We ran r2SCAN+rVV10 on an isolated W adatom on 2 ML of pseudomorphic Zn on Cu(100) (remark: a lower site may have been missed; the adatom is metastable, as it's lower once it enters or rearranges the surface; the adatom is partly embedded, or the surface buckles under it; functionals disagree on its spin; the added element's arrangement is assumed) and found that its minimum adatom–Zn distance in the ground-state adsorption geometry is 2.47 Å, its adsorption height at the most stable site, measured from the clean surface's topmost atom is 1.37 Å, its Bader partial charge at the energetically preferred site is 0.10 e and its magnitude of the Hirshfeld atomic spin population N↑ − N↓ of the adatom at the minimum-energy site is 2.36 Bohr magnetons.